## triclinic RbCu2HfCl8 (P-1)
r2SCAN+rVV10 results
m_h* (7° from c): 15 m_e
hole eff. mass (8° from bc-plane normal): 26 m_e